Calculated properties

β-Si3N4 [P63/m] by PBEsol → total-energy difference E − E_P31c -0.32 meV atom⁻¹